Calculations on an isolated Sb atom in bulk Ag subjected to −1 GPa at 390 °C with DFT (PBEsol) (remark: positive pressure is hydrostatic tension) yield a relaxation volume of the impurity atom of 6.74 Å3 and an attempt frequency of 2.10 THz.

Calculations on an isolated In atom in bulk Ag subjected to −0.5 GPa at 400 °C with DFT (PBEsol) (remark: positive pressure is hydrostatic tension) yield a relaxation volume of the impurity atom of 3.25 Å3 and an attempt frequency of 1.95 THz.